Crystal, System, Functional, Remark, Result
H-covered Si(111), "reaction SiHCl(g) + H* → SiH2Cl* (insertion in a surface bond) at a surface Si atom, 1.15 nm² cell", HSE06-D3(BJ)//r2SCAN+rVV10 with a ωB97M-V cluster correction, not checked against measurements, E(pre-reaction complex) − E(surface) − E(gas-phase reactant) -0.54 eV; reaction energy ΔE_r with respect to the isolated reactants -2.34 eV
InGaZnO4 quenched into the amorphous state at 3 K ps⁻¹, "O atom (bonded to 1 In, 1 Ga and 1 Zn at 1.86 to 2.05 Å), pristine structure from quench run 5", HSE06 on r2SCAN geometries, such values missed their lab check; a learned potential made the glass, ¹⁷O quadrupole coupling C_Q (eQV_zz/h) 4.75 MHz
Ti-site-substituted BaTiO3 in the perovskite structure (1 Zr per 8 f.u.), "sp. gr. R3m, zero applied stress, pseudo-cubic basis with c ≥ b ≥ a", LDA, "the same calculation in r2SCAN+rVV10 missed its lab check; the cell is polar, so this may be a frozen ferroelectric's response", soft phonon frequency for polarization along a 154 1/cm; b-axis soft-mode frequency 154 1/cm; wavenumber of the soft transverse optical phonon polarised along c 154 1/cm; soft-mode dielectric strength normalised to the sum over all polar phonons (E ∥ a) 0.14; ratio of the soft-mode dielectric strength to the ionic permittivity along b 0.14; fraction of the c-axis ionic permittivity due to the soft mode 0.14
PH3 on a fluorinated bixbyite Y2O3(111) slab with 3.1 F in bridging sites per nm², molecularly adsorbed at 0.52 per nm², HSE06-D3//r2SCAN+rVV10, not checked against measurements, "energy of adsorption, negative when adsorption is favorable -0.72 eV"
elementary step C2H4_ad → 2 CH2_ad on Si-terminated Mo3Si(110), -, RPBE//rev-vdW-DF2, -, "intrinsic activation energy of the surface step, from the adsorbed reactant 1.02 eV; TS energy vs. gas-phase reactant 0.87 eV"
an O vacancy near the interface of amorphous SiO2 on amorphous InGaZnO4 (model 2), "5.4 Å into the amorphous SiO2 from interface 1, total charge +1, reaction: Si-H-Si → Si-Si + H on a nearby anion", HSE06, one path at one site in one model; not checked against measurements, forward barrier height 2.16 eV
β-Si3N4(0001) surface with 6.0 NH2 and 6.0 NH groups per nm², "F atom (in F5H5HfN3W; bonded to W; accepting an H bond from N; one of 3 alike) of the adsorbed product of the step Hf-N-H* + WF6 → Hf-N-WF5* + HF (earlier: HfCl4 binds at N-H and loses Cl as HCl, then NH3 replaces the grafted group's Cl with NH2, releasing HCl (three times)), adsorbed at an areal density of 0.67/nm²", r2SCAN on r2SCAN+rVV10 geometries, the product may have lower forms, "Bader atomic charge q(F) in the electronic ground state -0.66 e; final-state Bader charge of F, including the core-hole charge 0.03 e; gain in QTAIM electron population of the adsorbate due to the core hole (exaggerates the charge transfer) 0.16; initial-state ΔBE(F 1s) range across like atoms (max − min) 0.50 eV"
gaseous InMe(Me-amd)⁻, "singlet, anion of: (N,N'-dimethylacetamidinato)(methyl)indium", ωB97X-D3(BJ), -, "In Hirshfeld charge -0.08 e; net Hirshfeld charge on the Me ligand -0.41 e; Hirshfeld charge on the N,N'-dimethylacetamidinato ligand -0.51 e"